{"formula": "adsorbed Al(CH₃)₃ on Me-amd-precovered (2.5 nm⁻²) Al/Sc-terminated Al₃Sc(111)", "case": "2.03 nm² cell, Me-amd: N,N'-dimethylacetamidinate", "xc": "rev-vdW-DF2", "remark": "the layer rearranges into a higher form than its reference, and a lower one may exist", "shortest bond from adsorbate Al to surface Al [Å]": 2.81, "shortest bond from adsorbate Al to surface Sc [Å]": 3.02, "shortest bond from adsorbate C to surface Sc [Å]": 2.63, "longest Al-C bond length within the adsorbate [Å]": 2.04}
{"formula": "Al(CH₂CHCH₂)I(ads) on Ni₂Al₃(101̄1) with Al termination", "xc": "rev-vdW-DF2", "remark": "some starts fell apart, so it may be short-lived", "shortest bond from adsorbate Al to surface Al [Å]": 2.69, "shortest bond from adsorbate C to surface Al [Å]": 2.04, "shortest bond from adsorbate I to surface Al [Å]": 2.77, "longest Al-C bond length within the adsorbate [Å]": 2.54, "longest C-C bond length within the adsorbate [Å]": 1.54, "Al-I bond length within the adsorbate [Å]": 2.85}